DFT results

compound  system  theory  remark  result
bare copper(111)  tetrakis(dimethylamido)hafnium adsorbed on a full inhibitor layer of trichloro(propyl)silane (bound by Si(nPr)Cl3 → SiC3H7Cl2* + Cl*; 2.0 per nm²), surface cell area 1.48 nm²  transition-state theory on rev-vdW-DF2//r²SCAN+rVV10  not checked against measurements; with estimated vibrations  log10 of the rate coefficient for molecular desorption in s⁻¹ at 150 °C 12.8
amorphous Si3N4 with 4.3 NH2 and 4.3 NH per nm²  bis(ethylcyclopentadienyl)ruthenium adsorbed on a full inhibitor layer of pivalic acid (bound by tBuCOOH + NH2* → C5H9O2* + NH3; 3.4 per nm²), 1.16 nm² cell  transition-state theory on rev-vdW-DF2//r²SCAN+rVV10  not checked against measurements; one patch of a glass that a learned potential made; the slab has a lower form; with estimated vibrations  log10 of the rate coefficient for molecular desorption in s⁻¹ at 150 °C 12.7
methylated amorphous SiO2 (a model of SiOCH), with 2.8 Si-CH3 and 1.4 OH per nm², carrying the product of O-H* + Ru(C6H6)(chd) → O-Ru(C6H6)(chd·H)*  H2 adsorbed, surface cell area 1.45 nm²  transition-state theory on HSE06-D3(BJ)//r²SCAN+rVV10  not checked against measurements; one patch of a glass that a learned potential made; the slab may have a lower form  log10 of the rate coefficient for molecular desorption in s⁻¹ at 150 °C 12.9; log10 of the rate coefficient for molecular desorption in s⁻¹ at 250 °C 12.9; log10 of the rate coefficient for molecular desorption in s⁻¹ at 350 °C 12.9; log10 of the rate coefficient for molecular desorption in s⁻¹ at 450 °C 12.9
a-Ta2O5 with a surface OH coverage of 4.7 per nm²  tricarbonyl(trimethylenemethane)ruthenium adsorbed on a full inhibitor layer of (dimethylamino)trimethylsilane (bound by SiMe3(NMe2) + H* → SiC3H9* + C2H7N; 3.9 per nm²), surface cell area 1.27 nm²  transition-state theory on HSE06-D3(BJ)//r²SCAN+rVV10  not checked against measurements; one patch of a glass that a learned potential made; the slab has a lower form; with estimated vibrations  log10 of the rate coefficient for molecular desorption in s⁻¹ at 150 °C 12.1